First-principles data

Crystal, Functional, Remark, Magnetic moment [μB per atom], expt.
R-phase BFO, DFT (r2SCAN), not the ground state, 1.00, "BiFeO3 (perovskite): saturation moment per atom = 0.01 μB (in a saturating field, 5 K, weak ferromagnetism of canted antiferromagnet, epitaxial film, SQUID magnetometry)"